DFT results

IrCu15 (P-6m2); PBEsol; V/N: 12 Å³/atom